Computed values

At the r²SCAN on HSE06 geometries level, a Sc-on-Hf substitution complexed with a Ti-on-Hf substitution (Sc$_\text{Hf}$–Ti$_\text{Hf}$) in o-hafnium(IV) oxide (space group Pca2$_{1}$, orthorhombic) (charge 0, spin 1/2, about C1 symmetry, nucleus: Sc with 7 O at 2.05 to 2.38 Å, part of the defect, 2.38 Å from the atom with the most spin) (remark: a lower, rearranged state exists; the electron may be partly the host's own) shows a Voronoi atomic spin population ρ of -0.006 electrons.

According to r²SCAN on HSE06 geometries, a Ni-on-Si substitution (Ni$_\text{Si}$) in 3C-carborundum (3C polytype, charge 0, spin 1, about Cs symmetry, nucleus: Ni with 4 C at 1.95 to 1.96 Å, part of the defect and with the most spin) has a Voronoi atomic spin population ρ of 1.068 electrons.

At the r²SCAN on HSE06 geometries level, Cr on Ti's site in rutile TiO2 (space group P42/mnm) (charge +1, spin 1/2, about C1 symmetry, nucleus: Ti with 6 O at 1.92 to 2.00 Å, 2.96 Å from the atom with the most spin) shows a Voronoi atomic spin population ρ of 0.007 electrons.

At the DD-PBE0 on HSE06 geometries level, interstitial Be in diamond cubic Si (space group Fd-3m) (charge +1, spin 1/2, about D3d symmetry, nucleus: Si with 4 Si at 2.35 to 2.36 Å, 5.24 Å from the atom with the most spin, mean of 12 alike) shows a Voronoi atomic spin population ρ of 0.008 electrons.

According to r²SCAN on HSE06 geometries, a Si-on-La substitution complexed with the H interstitial (Si$_\text{La}$–H$_\text{i}$) in hexagonal lanthanum sesquioxide (charge +1, spin 1/2, about C1 symmetry, nucleus: La with 7 O at 2.33 to 2.80 Å and 1 H at 2.79 Å, with the most spin) (remark: this charge is never the stable one; probably depends on the cell's size) has a Voronoi atomic spin population ρ of 0.148 electrons.

According to DD-PBE0 on HSE06 geometries, a Ti-on-Ga substitution (Ti$_\text{Ga}$) in cubic gallium monophosphide (charge 0, spin 1/2, about D2 symmetry, nucleus: Ga with 4 P at 2.36 to 2.37 Å, 3.88 Å from the atom with the most spin, mean of 4 alike) has a Voronoi atomic spin population ρ of -0.001 electrons.

According to r²SCAN on HSE06 geometries, a substitutional C impurity complexed with the H interstitial (C$_\text{Ge}$–H$_\text{i}$) in diamond-cubic germanium (space group Fd$\bar{3}$m, cubic) (at the measured lattice, charge 0, spin 1/2, about C3v symmetry, nucleus: Ge with 4 Ge at 2.43 to 2.45 Å, 3.78 Å from the atom with the most spin, mean of 3 alike) has a Voronoi atomic spin population ρ of 0.033 electrons.

According to DD-PBE0 on HSE06 geometries, the Ir interstitial (Ir$_\text{i}$) in β-trisilicon tetranitride (charge -2, spin 1/2, about C3h symmetry, nucleus: Si with 4 N at 1.71 to 1.74 Å, 3.98 Å from the atom with the most spin, mean of 6 alike) (remark: this charge is never the stable one) has a Voronoi atomic spin population ρ of 0.002 electrons.

According to PBEsol on HSE06 geometries, Sb on Hf's site in HfSiO4 (space group I41/amd) (charge 0, spin 1/2, about D2d symmetry, nucleus: Hf with 8 O at 2.11 to 2.26 Å, 6.59 Å from the atom with the most spin, mean of 4 alike) (remark: this charge is never the stable one) has a Voronoi atomic spin population ρ of 0.002 electrons.

At the PBEsol on HSE06 geometries level, Au on Zr's site in monoclinic ZrO2 (space group P21/c) (charge -2, spin 1/2, about C1 symmetry, nucleus: Au with 4 O at 2.06 to 2.22 Å, part of the defect and with the most spin) shows a Voronoi atomic spin population ρ of 0.475 electrons.

According to r²SCAN on HSE06 geometries, a Hf-on-Ge substitution (Hf$_\text{Ge}$) in hexagonal germanium(IV) oxide (charge +1, spin 1/2, about C1 symmetry, nucleus: Ge with 4 O at 1.72 to 1.74 Å, 4.33 Å from the atom with the most spin) has a Voronoi atomic spin population ρ of -0.001 electrons.

At the r²SCAN on HSE06 geometries level, C on O's site next to interstitial Cu in α-Al2O3 (space group R-3c) (charge +1, spin 1, about C1 symmetry, nucleus: Cu with 1 C at 1.89 Å, 5 O at 1.98 to 2.11 Å and 2 Al at 2.21 to 2.27 Å, part of the defect, 1.89 Å from the atom with the most spin) shows a Voronoi atomic spin population ρ of 0.503 electrons.

At the PBEsol on HSE06 geometries level, Ge on Si's site next to Mg on Si's site in α-quartz SiO2 (space group P3221) (charge -1, spin 1/2, about C1 symmetry, nucleus: Si with 4 O at 1.61 to 1.62 Å, 5.78 Å from the atom with the most spin) (remark: HSE06, which gave the structure, may spread the hole too far) shows a Voronoi atomic spin population ρ of 0.000 electrons.

At the r²SCAN on HSE06 geometries level, C on As's site next to a vacancy of As in zinc-blende GaAs (space group F-43m) (charge -1, spin 1/2, about C1 symmetry, nucleus: Ga with 4 As at 2.45 to 2.48 Å, 4.09 Å from the atom with the most spin) (remark: this charge is never the stable one) shows a Voronoi atomic spin population ρ of 0.028 electrons.

At the DD-PBE0 on HSE06 geometries level, Al on Zr's site next to Sc on Hf's site in HfZrO4 (space group Pc) (polar orthorhombic phase, Hf and Zr in alternate (001) planes, charge -1, spin 1/2, about C1 symmetry, nucleus: Sc with 7 O at 2.04 to 2.41 Å, part of the defect, 2.41 Å from the atom with the most spin) (remark: this charge is never the stable one) shows a Voronoi atomic spin population ρ of -0.005 electrons.

According to HSE06, a Cr-on-Al substitution (Cr$_\text{Al}$) in wurtzite aluminium nitride (charge -1, spin 2, about C3v symmetry, nucleus: Cr with 4 N at 2.03 to 2.07 Å, part of the defect and with the most spin) has a Voronoi atomic spin population ρ of 3.579 electrons, a spin-up minus spin-down s occupation in the atom's PAW sphere of 0.029 electrons, a p-orbital spin population in the atom's PAW sphere of 0.062 electrons and a d-orbital spin population in the atom's PAW sphere of 3.370 electrons.